crystal & system & functional & remark & result \\
\hline
dried amorphous SiO2, with strained, exposed Si and 1.4 free OH per nm² & C atom (in C2H4; bonded to 2 H and C, and to O of the surface) of reacted C2H4 (inserted into a surface Si-O bond), coverage 0.69 per nm² & HSE06 ΔSCF on r²SCAN+rVV10 geometries & its lab check passed, but had no case like this; one small patch, and a learned potential made the glass; the surface is metastable, as it has a lower form; other products may be lower & core-level C 1s binding energy (from the vacuum level of the adsorbate-free surface, calibrated to one measured line) 292.46 eV \\
bare Ru(0001) slab & C atom (bonded to 2 H and 2 C; one of 2 alike) of intact adsorbed Ru(EtCp)2, coverage 0.99 per nm² & r²SCAN ΔSCF on r²SCAN+rVV10 geometries & its lab check passed, but had no case like this; at best metastable, as a reacted form is lower & core-level C 1s binding energy (from the Fermi level, calibrated to one measured line) 285.10 eV \\